Simulation summary

crystal; symmetry; method; shear modulus [GPa]; Young's modulus [GPa]
Mn15RuN16; Im-3m; r²SCAN; 122; 308
Zr2CN; R-3m; GGA-PBEsol; 181; 439
Hf2IrPdSnAs; R3m; r²SCAN; 64; 169
Mg2Cr8Ir4Pd9Ag; Pm; r²SCAN; 57; 153
CsTi3O6; C2/m; GGA-PBEsol; 30; 79
Dy2Pd2O7; Fd-3m; r²SCAN; 103; 264
Ni5Ta11O32; Cmmm; r²SCAN; 95; 247
YTi7N8; Fm-3m; r²SCAN; 182; 448
TiPd2; Immm; r²SCAN; 55; 150
Mg4As2Te; Fd-3m; r²SCAN+rVV10; 25; 64
Th7Co4Si9; P-6; r²SCAN; 59; 151
Zr3GaO; Cmcm; r²SCAN; 78; 199
Rb4NaSnWO3F9; R3m; r²SCAN; 19; 46
In2Se3; Cm; r²SCAN+rVV10; 15; 39
AlMoO3; R-3; r²SCAN+U; 111; 287
Be5TiN4; P63/mmc; r²SCAN; 204; 472
LaBiO3; C2/m; r²SCAN+U; 28; 70
CaBiO2Cl; I4mm; r²SCAN+rVV10; 27; 70
Ga3Al2O6(AsO4); C2/m; r²SCAN+rVV10; 44; 119
Ba3Nb8H2O11; I4/mmm; r²SCAN; 68; 169
Ni3Pt6InSn2Sb6; Cmcm; r²SCAN; 45; 122
ScGa6; P4/nbm; r²SCAN; 44; 111
Ba19Se21; P-1; r²SCAN+rVV10; 17; 44
MoPt8; I4/mmm; r²SCAN; 86; 233